Simulation summary

## CaCd2P2 [P-3m1]
HSE06+SOC results
thermoelectric power of the undoped crystal parallel to the a axis at 900 K: -534 μV/K
Sc (undoped, 900 K): -27 μV/K